Computed values

r2SCAN+rVV10 gives a shorted metal-ferroelectric-metal structure of Pca2_1 HfO2(001) with Ti-terminated TiN(111) as top and bottom electrodes (8 cation planes thick, rock-salt TiN strained to fit the film, abrupt single-domain model, polarization counted from cubic fluorite, with 1/2 O removed and 1/2 N added for each outermost cation at its top interface, polarized away from the top interface, at the interface that the polarization points toward) (remark: not checked against measurements) a N_contacts/A for O(film)–Ti(electrode) of 12.7 per nm², a minimum distance between O in the film and Ti in the electrode of 1.97 angstrom, a mean contact distance between the film's oxygen and the electrode's titanium atoms of 2.12 angstrom, a N_contacts/A for Hf(film)–Ti(electrode) of 28.0 per nm², a minimum distance between Hf in the film and Ti in the electrode of 2.85 angstrom and a mean contact distance between the film's hafnium and the electrode's titanium atoms of 3.30 angstrom.
r2SCAN+rVV10 gives a shorted metal-ferroelectric-metal structure of Pca2_1 Hf0.5Zr0.5O2(001) with N-terminated TiN(111) as top and bottom electrodes (8 cation planes thick, ordered alloy, rock-salt TiN strained to fit the film, abrupt single-domain model, polarization counted from cubic fluorite, with 1 O removed for each outermost cation at its top interface, polarized away from the top interface, at the interface that the polarization points toward) (remark: not checked against measurements; the film reconstructed here) a N_contacts/A for O(film)–Ti(electrode) of 1.3 per nm², a minimum distance between O in the film and Ti in the electrode of 2.01 angstrom, a mean contact distance between the film's oxygen and the electrode's titanium atoms of 2.01 angstrom, a N_contacts/A for Hf(film)–N(electrode) of 6.3 per nm², a minimum distance between Hf in the film and N in the electrode of 2.25 angstrom and a mean contact distance between the film's hafnium and the electrode's nitrogen atoms of 2.53 angstrom.
r2SCAN+rVV10 predicts that a shorted capacitor of polar (Pca21) Hf0.5Zr0.5O2 (001) on Ti-ended TiN(111) and under Mo(110) (8 cation planes thick, ordered alloy, rock-salt TiN and bcc Mo strained to fit the film, abrupt single-domain model, polarization counted from cubic fluorite, polarized away from the top interface, at the interface that the polarization points toward) (remark: not checked against measurements; the film became distorted at an interface; the film reconstructed here) has a N_contacts/A for O(film)–Ti(electrode) of 22.7 per nm², a minimum distance between O in the film and Ti in the electrode of 2.09 angstrom, a mean contact distance between the film's oxygen and the electrode's titanium atoms of 2.18 angstrom, a N_contacts/A for Hf(film)–Ti(electrode) of 12.6 per nm², a minimum distance between Hf in the film and Ti in the electrode of 2.88 angstrom and a mean contact distance between the film's hafnium and the electrode's titanium atoms of 3.28 angstrom.
r2SCAN+rVV10 gives a shorted parallel-plate capacitor made of (0001)-oriented WZ ZnO and (111)-oriented, titanium-terminated TiC electrodes (8 cation planes thick, rock-salt TiC strained to fit the film, single domain, at the interface that the polarization points toward) (remark: not checked against measurements; the electrode is strained by up to 5.7%; an interface reacted; the film reconstructed here) a N_contacts/A for O(film)–Ti(electrode) of 33.3 per nm², a minimum distance between O in the film and Ti in the electrode of 2.14 angstrom and a mean contact distance between the film's oxygen and the electrode's titanium atoms of 2.15 angstrom.
r2SCAN+rVV10 predicts that a shorted metal-ferroelectric-metal structure of Pca2_1 ZrO2(001) with Ti-terminated TiN(111) as top and bottom electrodes (8 cation planes thick, rock-salt TiN strained to fit the film, abrupt single-domain model, polarization counted from cubic fluorite, with 1 O added for each outermost cation at its top interface, polarized away from the top interface, at the interface that the polarization points away from) (remark: not checked against measurements) has a N_contacts/A for O(film)–Ti(electrode) of 40.0 per nm², a minimum distance between O in the film and Ti in the electrode of 1.90 angstrom, a mean contact distance between the film's oxygen and the electrode's titanium atoms of 2.17 angstrom, a N_contacts/A for Zr(film)–Ti(electrode) of 27.5 per nm², a minimum distance between Zr in the film and Ti in the electrode of 3.11 angstrom and a mean contact distance between the film's zirconium and the electrode's titanium atoms of 3.56 angstrom.